DFT results

a (100)-oriented Sr6GeO8 surface (Fm-3m) (terminated by Sr2GeO4 over O, from the bulk band edges) was studied in DFT-r2SCAN, where its valence band maximum below the vacuum level equals 4.1 eV.
a (110)-oriented Aurivillius-phase strontium bismuth niobate surface (Cmc21) (terminated by O over Bi, O and NbO, from the bulk band edges) was studied in DFT-r2SCAN, where its valence band maximum below the vacuum level equals 6.8 eV.
a (010)-oriented LT-zirconium molybdate surface (terminated by half a plane of O over O, Mo, 2 O, Zr, half a plane of O and O, from the bulk band edges) was studied in DFT-r2SCAN, where its valence band maximum below the vacuum level equals 10.3 eV.
a (001)-oriented Fe4O5 surface (Cmcm) (terminated by Fe over O and FeO, from the bulk band edges) was studied in DFT-HSE06, where its valence band maximum below the vacuum level equals 5.7 eV.
Within DFT-HSE06, a (001)-oriented IrP3O9 surface (P-1) (terminated by half a plane of Ir over O, from the bulk band edges) is found to have a valence band maximum below the vacuum level of 6.9 eV.
Within DFT-HSE06, a (011)-oriented Ag2SrSiSe4 surface (I222) (terminated by half a plane of Sr over Se, from the bulk band edges) is found to have a valence band maximum below the vacuum level of 3.4 eV.
The (100) surface of Sb2AsSe2 (C2/m) (ending in Se over Sb and As, from the bulk band edges) was studied in DFT-HSE06, where its valence band maximum below the vacuum level equals 5.0 eV.
Within r2SCAN+U, a (10-11)-oriented surface of CoTiO3 (cobalt(II) titanate) (R-3) (terminated by O over Co, from the bulk band edges) is found to have a valence band maximum below the vacuum level of 6.3 eV.
a (11-1)-oriented W2AgYO8 surface (C2/m) (terminated by half a plane of O over half a plane of O and Ag, from the bulk band edges) was studied in DFT-HSE06, where its valence band maximum below the vacuum level equals 8.6 eV.
Within DFT-r2SCAN, the (111) surface of FeGa3 (P42/mnm) (ending in Ga over 2 Ga, from the bulk band edges) is found to have a valence band maximum below the vacuum level of 4.8 eV.
a (100)-oriented pyrite-type platinum diarsenide surface (terminated by As over Pt, from the bulk band edges) was studied in DFT-HSE06, where its valence band maximum below the vacuum level equals 5.5 eV.
Within DFT-r2SCAN, a (10-10)-oriented langasite-type catangasite surface (terminated by O over Ca, from the bulk band edges) is found to have a valence band maximum below the vacuum level of 8.0 eV.